Calculated properties

* monoclinic ZrO2, As-for-O substitution (As(O)), O site (3 × Zr, 2.05–2.16 Å), q = -1: DFT-r2SCAN (remark: such values missed their lab check) O 1s XPS binding energy shift from the pristine host (initial-state approximation, one atom 3.1 Å away from the defect center) -0.14 eV, O 1s binding energy shift from the defect-free crystal in the initial-state approximation, for one atom 3.2 Å from the defect centre (lower value of 2 site types at this distance) -0.11 eV, initial-state O 1s core-level shift (CLS, binding-energy scale) from pristine bulk for one atom in the shell 3.2 Å from the defect center, higher in value of the shell's 2 site classes -0.04 eV, O 1s XPS binding energy shift from the pristine host (initial-state approximation, one atom 4.8 Å away from the defect center) -0.29 eV
* WCl5 adsorbed on the bare (111) facet of Cu, molecular adsorption, coverage 1.14 nm⁻²: r²SCAN+rVV10 net charge of the adsorbed species by Bader partitioning -1.04 e, ΔΦ_ads 0.76 eV, adsorbate spin magnetic moment from Hirshfeld partitioning (absolute value) 2.27 μB
* AlBr2I* on γ-TiAl(110) with Al termination: RPBE//rev-vdW-DF2 (remark: the same calculation in rev-vdW-DF2 missed its lab check) Ead (negative = bound) -1.28 eV, formation energy referenced to solid Al and gas-phase HBr, HI and H2 -4.11 eV
* an isolated pair of neutral O and P atoms, lowest electronic state found, relative to the separate atoms: scalar-relativistic Hartree-Fock (remark: not checked against measurements) potential energy of interaction with the atoms 0.1 Å apart 9051.9 eV, potential energy of interaction with the atoms 0.125 Å apart 6361.9 eV, potential energy of interaction with the atoms 0.15 Å apart 4710.9 eV, potential energy of interaction with the atoms 0.2 Å apart 2842.1 eV, potential energy of interaction with the atoms 0.25 Å apart 1823.7 eV, potential energy of interaction with the atoms 0.3 Å apart 1211.5 eV
* adsorbed Si2Cl6 on Si-terminated Mo3Si(110): r²SCAN+rVV10//rev-vdW-DF2 (remark: the same calculation in rev-vdW-DF2 missed its lab check on binding energies) free energy of adsorption with harmonic vibrational contributions at 200 °C and 10 Pa 0.63 eV, free energy of adsorption with harmonic vibrational contributions at 300 °C and 10 Pa 0.89 eV, free energy of adsorption with harmonic vibrational contributions at 400 °C and 10 Pa 1.15 eV
* α-cristobalite SiO2(101) with 4.9 single silanols per nm², reaction O-H* + SiMe3Cl + NMe3 → O-SiMe3* + NMe3·HCl (first ligand exchange), 1.63 nm² cell: ωB97M-V//r²SCAN+rVV10 with a CCSD(T) cluster correction (remark: r2SCAN+rVV10 missed its lab check on barriers; a lower path may exist; the relay never takes the proton) Ea from the adsorbed state 1.29 eV, apparent activation energy (TS relative to the separated reactants) -0.14 eV, Ea,rev (from adsorbed products) 1.31 eV
* gaseous AlH3(C2H4)⁻, doublet, anion of: (ethylene)trihydridoaluminium: ωB97X-D3(BJ) central atom–ligand distance d(Al–H) 1.647 Å, length of the shortest bond between central Al and ligand C 2.066 Å, largest Al–C separation between centre and ligand 2.894 Å, smallest C2H4-Al-H angle 100 degrees, largest C2H4-Al-H angle 124 degrees, smallest hydrogen–aluminum–hydrogen angle 110 °
* Si(111), with one H on each top Si atom, ordered monolayer of the alkene C14H12 (Si-H* + R-CH=CH2 → Si-CH2CH2R*, R = biphenyl-4-yl), 3.13 molecules per nm², 2 per cell: rev-vdW-DF2 (remark: not checked against measurements) reaction energy per molecule relative to the uncoated surface and gas-phase molecules (negative = favorable) -1.89 eV, monolayer formation energy per unit area from the uncoated surface and the gas (negative if favourable) -5.9 eV/nm²
* amorphous In-Ga-Zn oxide (In:Ga:Zn = 1:1:4), In atom (bonded to 6 O at 2.11 to 2.59 Å), defect-free, quenched sample 2: DFT-r2SCAN (remark: such values missed their lab check, which had only other elements; a learned potential made the glass) ¹¹⁵In quadrupole coupling C_Q (eQV_zz/h) 234 MHz, asymmetry parameter of the nuclear quadrupole interaction 0.16
* Mo(OH)Cl4* → MoCl4* + OH* on hex. MoSi2(10-11) (Si-term.): rev-vdW-DF2 (remark: this method missed its lab check; the surface itself rearranges) reaction barrier measured from the adsorbed reactant 0.73 eV
* gaseous Ru(O)H2, name: dihydridooxoruthenium: ωB97M-V//ωB97X-D3(BJ) Ru 4d character of the orbital vacated on vertical ionization 53 %, O 2p character of the orbital vacated on vertical ionization 33 %, Ru 5s character of the orbital vacated on vertical ionization 10 %, r_rms of the orbital vacated on vertical ionisation 1.4 Å
* Si substituting for Ni at the Σ5 (310)[001] symmetric tilt grain boundary in CsCl-type NiAl, one solute atom per 0.78 nm²: RPBE (remark: not checked against measurements; the solute relaxes over 1 Å off that site) E_seg at the most stable segregation site, relative to a substitutional site in bulk NiAl (negative if bound) -1.38 eV
* gaseous Mn(CO), name: carbonylmanganese: ωB97M-V without VV10//ωB97X-D3(BJ) (remark: not checked against measurements) isotropic static electronic polarizability 11.7 Å^3
* pristine Mo(110), reaction MoOCl4 → MoOCl3* + Cl* at a full inhibitor layer of acetic acid (bound by AcOH → C2H3O* + O* + ½ H2; 3.9 per nm²), simulation cell cross-section 1.54 nm²: rev-vdW-DF2//r²SCAN+rVV10 (remark: not checked against measurements; other bonds change too) ΔE, separated reactants → adsorbed products -2.93 eV
* reaction Rh(CH2CHCHCH2)(Cp)* → Rh(CH2CHCCH2)(Cp)* + H* on Rh(111): RPBE//rev-vdW-DF2 reaction barrier measured from the adsorbed reactant 0.89 eV, energy of the activated complex relative to the reactant in the gas phase 0.31 eV
* wurtzite GaN (P63mc), Zn-for-Ga substitution (Zn(Ga)), charge 0, spin 1/2, about Cs symmetry, nucleus: N with 3 Ga at 1.94 to 1.95 Å and 1 Zn at 2.15 Å, with the most spin: DFT-HSE06 ¹⁴N isotropic hyperfine coupling constant 18.5 MHz, nitrogen-14 anisotropic hyperfine parameter (A∥ − a)/2 22.2 MHz, CQ(¹⁴N) 3.01 MHz, nuclear quadrupole coupling asymmetry η 0.03, integrated spin magnetization in the atom's Voronoi volume 0.457 electrons, s-projected spin magnetization within the atom's PAW sphere 0.013 electrons
* near-interface O vacancy with N incorporated in an amorphous Al2O3/bixbyite In2O3(001) stack, 5.2 Å into the a-Al2O3 from interface 1: DFT-HSE06 (remark: one site in one model; the passivant doesn't stay bonded at the defect; includes a wider rearrangement of the stack; this method missed its lab check) ε(+4/+3) above EV of bixbyite In2O3 1.55 eV
* dissociative ionization of gaseous Ru(CO)2(NH3) by electron impact to give Ru(CO)(NH3) + CO⁺ + 2 e⁻: B2GP-PLYP-D3(BJ)//ωB97X-D3(BJ) (remark: not checked against measurements) 0 K thermochemical threshold energy 16.37 eV
* reaction chain-C6* → 2 CCC* on Al-terminated θ-CuAl2(001), chain-C6: a chain of bare carbon atoms: harmonic transition-state theory on RPBE//rev-vdW-DF2 (remark: the surface itself rearranges; a much lower path may exist) base-10 logarithm of the per-site reverse rate constant in s⁻¹ at 300 °C and unit coverages 0.3
* rutile SnO2 (P42/mnm), interstitial Cu: r²SCAN with HSE06 band edges (remark: a lower state may be missing; less sure for a partly filled d or f shell; an unsure finite-size correction; the carriers may be the host's own; a charge may not be stable; the host's gap may be too narrow) (+3/+2) level relative to the valence band maximum 0.32 eV, (+3/+2) level's depth below the conduction band minimum 2.53 eV
* CH3CCH adsorbed on Si-terminated CoSi2(111): r²SCAN+rVV10//rev-vdW-DF2 (remark: the same calculation in rev-vdW-DF2 missed its lab check on binding energies) free energy of adsorption with harmonic vibrational contributions at 200 °C and 10 Pa -1.31 eV, free energy of adsorption with harmonic vibrational contributions at 300 °C and 10 Pa -1.04 eV, free energy of adsorption with harmonic vibrational contributions at 400 °C and 10 Pa -0.76 eV
* TaN (Fm-3m), silicon atoms randomly occupying tantalum lattice sites, 12% of Ta sites, equivalent to 5.8 per 100 total lattice sites: r²SCAN on PBEsol geometries (remark: the perfect host distorts too; many defects may have changed form on relaxing) approximate percentage of the projected density of states at EF on Ta atoms 86 %, approximate percentage of the projected density of states at EF on N atoms 13 %, approximate percentage of the projected density of states at EF on Si atoms 1 %
* aqueous [SnF5(OH)]²⁻, octahedral, singlet: B3LYP-D4/C-PCM with no outer waters d_min(Sn–F) 2.016 Å, greatest distance from Sn to a bonded F atom 2.024 Å, d(Sn–OH) 2.031 Å
* hydroxylated monoclinic HfO2(-111), with 2.3 terminal OH and 2.3 bridging OH per nm², reaction O-H* + Hf(OMe)4 → O-Hf(OMe)3* + MeOH (first ligand exchange), 1.31 nm² cell: r²SCAN+rVV10 ΔZPE‡ (transition state minus adsorbed state) -0.07 eV, ZPE contribution to the saddle-point energy relative to the separated reactants -0.01 eV, zero-point correction to E_ads before reaction 0.06 eV, zero-point correction to ΔE_rxn, from the separated reactants to the separated products -0.02 eV
* gaseous GaCl2(dmae)⁺, doublet, cation of: dichloro(2-dimethylaminoethoxo)gallium: ωB97X-D3(BJ) maximum bond angle θ(Cl-Ga-N) 113 °, θ_min(Cl–Ga–O) 100 °, maximum bond angle θ(Cl-Ga-O) 109 °, angle between the Ga–N and Ga–O bonds 84 °
* neutral aqueous hydrolysis of GeHF2–SiH3 (a cluster mimicking SiGe) at the Ge–Si bond, 3 additional explicit water molecules, pure water, associative mechanism: r²SCAN-D4/SMD//B3LYP-D4 (remark: this method missed its lab check) reactant-complex free energy at 25 °C, referenced to the free reactants 13.7 kJ/mol, Gibbs free energy difference ΔG at 25 °C of transition state 1 (Ge-O formation accompanied by H transfer) with respect to the sum of the isolated reactants 59.3 kJ/mol, ΔGIM relative to the sum of the isolated reactants (adduct intermediate, T = 25 °C) 22.1 kJ/mol, Gibbs free energy ΔG at 25 °C of the second transition state, in which the Ge–Si bond breaks and H is transferred, referenced to infinitely separated reactants 150.5 kJ/mol, product-complex free energy at 25 °C, referenced to the free reactants -7.7 kJ/mol
* Mg impurity at the (10-12) symmetric tilt boundary with [1-210] tilt axis in hexagonal close-packed Ru, area per solute atom of 0.69 nm²: DFT-r2SCAN (remark: only its sign was checked against measurements) Rice-Wang embrittlement energy per solute atom, signed negative for embrittlers and positive for cohesion enhancers, solute at its lowest-energy site on either fracture surface -1.75 eV, W_sep(segregated) − W_sep(clean), solute at the lowest-energy site on either fracture surface -0.41 J/m2
* Al(Me-amd)Cl2(ads) → AlCl2(ads) + Me-amd(ads) on IrAl(110) (Al/Ir-terminated), Me-amd: N,N'-dimethylacetamidinate: RPBE//rev-vdW-DF2 reaction barrier measured from the adsorbed reactant 0.03 eV, energy of the activated complex relative to the reactant in the gas phase -0.18 eV
* La,Al-codoped polar orthorhombic (Pca2_1) ZrO2 with La on 3.12% and Al on 3.12% of the cation sites and compensating vacancies on 1.56% of the O sites, zero stress, single Zr30LaAlO63 SQS, single domain, axis 1 ∥ long axis, axis 3 ∥ P (fluorite reference): r²SCAN+rVV10 (remark: not checked against measurements) elastic stiffness constant C44 84 GPa, elastic stiffness constant C55 84 GPa, elastic stiffness constant C66 114 GPa
* wurtzite Al0.75Sc0.25N co-doped with Ca (8.33% of cation sites) and Zr (8.33% of cation sites), zero stress, one Al28Sc12Zr4Ca4N48 special quasirandom structure (SQS): DFT-r2SCAN (remark: not checked against measurements) unit-cell edge length a 3.339 Å, lattice constant c 5.045 Å
* rocksalt (RS) Al0.75Sc0.25N supercell with 18.8 substitutional Ca atoms per 100 cation sites and 6.25 compensating vacancies per 100 N sites, zero stress, one Al27Sc12Ca9N45 special quasirandom structure (SQS): r²SCAN+rVV10 volume per cation 21.62 Å^3
* initially bare Al(110), after adsorbing 1.1 O per nm², reaction O(g) → O(surface), 0.90 nm² cell: RPBE//r²SCAN+rVV10 (remark: r2SCAN+rVV10 missed its lab check) mean ΔE_rxn from zero up to this coverage -6.48 eV